1. HfZr2Tl6Ga3 (Fmmm): rev-vdW-DF2 (remark: doubtful: it includes the strain energy of another functional's geometry) ΔE_mix vs. I4/mmm ZrTl2Ga and I4/mmm HfTl2Ga -0.357 meV atom⁻¹